First-principles data

| Formula | Symmetry | System | Functional | Surface formation energy [J/m²] |
|---|---|---|---|---|
| Zr10Ga6N | P-31m | (0001) surface, ending in half a plane of Zr over 3 Ga | r2SCAN | 1.70 |
| LaYSe₃ | Pnma | (100) slab, terminated by Se over Se and La | r2SCAN+rVV10 | 0.58 |